With a thermal average over PBEsol's bands (fitted to HSE06's, with spin-orbit coupling), we obtain for Cd4BeTe5 in I-4, No. 82 an electrons' conductivity mass on HSE06's bands of 0.129 mₑ.
With a thermal average over PBEsol's bands (fitted to HSE06's), we obtain for CsSb3O8 in P-3m1 (carriers: electrons) an electrons' conductivity mass on HSE06's bands of 0.465 mₑ.
With a thermal average over PBEsol's bands (fitted to HSE06's), we obtain for ZnIn2GeN4 in I-42m, No. 121 (carriers: electrons) an electrons' conductivity mass on HSE06's bands of 0.143 mₑ.
Calculations on LiNbIrGa in F-43m, No. 216 (carriers: electrons) with a thermal average over PBEsol's bands (fitted to HSE06's, with spin-orbit coupling) yield an electrons' conductivity mass on HSE06's bands of 0.355 mₑ.
Calculations on ErTeI in Pmmn, No. 59 with a thermal average over PBEsol's bands (fitted to HSE06's) yield an electrons' conductivity mass on HSE06's bands of 0.663 mₑ.
Calculations on GeBr2Cl2 in F-43m, No. 216 (carriers: electrons) with a thermal average over PBEsol's bands (fitted to HSE06's) yield an electrons' conductivity mass on HSE06's bands of 0.436 mₑ.
With a thermal average over PBEsol's bands (fitted to HSE06's), we obtain for Ca3Mg2Cu2As4 in P-3m1, No. 164 (carriers: electrons) an electrons' conductivity mass on HSE06's bands of 0.450 mₑ.
Calculations on TlInF6 in Pmn2_1, No. 31 (carriers: electrons) with a thermal average over PBEsol's bands (fitted to HSE06's) yield an electrons' conductivity mass on HSE06's bands of 0.399 mₑ.
Calculations on Rb2O2 in Immm, No. 71 (carriers: electrons) with a thermal average over PBEsol's bands (fitted to HSE06's) yield an electrons' conductivity mass on HSE06's bands of 0.712 mₑ.
With a thermal average over PBEsol's bands (fitted to HSE06's), we obtain for AlSi2P in R3m, No. 160 (carriers: electrons) an electrons' conductivity mass on HSE06's bands of 0.348 mₑ.
Calculations on Rb2Tl2PbO6 in C2/m, No. 12 with a thermal average over PBEsol's bands (fitted to HSE06's) yield an electrons' conductivity mass on HSE06's bands of 0.360 mₑ.
Calculations on 2H-MoSe2 in P63/mmc with a thermal average over PBEsol's bands (fitted to HSE06's, with spin-orbit coupling) yield an electrons' conductivity mass on HSE06's bands of 0.590 mₑ.
Calculations on Zn2GeSiAs4 in I-4 (carriers: electrons) with a thermal average over PBEsol's bands (fitted to HSE06's, with spin-orbit coupling) yield an electrons' conductivity mass on HSE06's bands of 0.199 mₑ.
Calculations on 1T-SnSe2 in P-3m1 with a thermal average over PBEsol's bands (fitted to HSE06's) yield an electrons' conductivity mass on HSE06's bands of 0.347 mₑ.
With a thermal average over PBEsol's bands (fitted to HSE06's), we obtain for ZnGa2GeAs4 in I-42m, No. 121 (carriers: both) an electrons' conductivity mass on HSE06's bands of 0.095 mₑ.
Calculations on TlTmTe2 in R-3m, No. 166 (carriers: electrons) with a thermal average over PBEsol's bands (fitted to HSE06's) yield an electrons' conductivity mass on HSE06's bands of 0.603 mₑ.
Calculations on GaAlSb2 in P-4m2, No. 115 (carriers: electrons) with a thermal average over PBEsol's bands (fitted to HSE06's, with spin-orbit coupling) yield an electrons' conductivity mass on HSE06's bands of 0.192 mₑ.
Calculations on HgBeTe2 in I-42d (carriers: electrons) with a thermal average over PBEsol's bands (fitted to HSE06's, with spin-orbit coupling) yield an electrons' conductivity mass on HSE06's bands of 0.279 mₑ.
With a thermal average over PBEsol's bands (fitted to HSE06's), we obtain for Zn2AlPSe2 in Cmc2_1, No. 36 (carriers: electrons) an electrons' conductivity mass on HSE06's bands of 0.169 mₑ.